DFT results

compound, space group, case, functional, work function φ [eV]
ZrVNi4, "C2/m, #12", "(100) slab, t_film = 11.7 Å", PBEsol, 4.82